Calculated properties

Within PBE+U, weberite Na2CuCrF7 is found to have a magnetic moment of 0.18 μB per atom.